DFT results

We ran r2SCAN+rVV10 on C₄Br₄S₃ [P1̄] and found that its ΔE_f is 0.06 eV atom⁻¹.